Q: What does r2SCAN+rVV10 give for InB₅N₆ (P6̄m2) (remark: doubtful)?
A: The density of electronic states g(E) within roughly 0.4 eV on either side of the Fermi level is 0.075 states/eV per atom.

Task: estimate the DFT-PBEsol result for Hf₃NbO₈ (Pm3̄m) (-1.5% equibiaxial strain in (001)) (remark: doubtful: the average over energy may be far from the value at the Fermi level itself, and can even change the other way).
Answer: density of electronic states g(E) within roughly 0.4 eV on either side of the Fermi level 0.319 states/eV per atom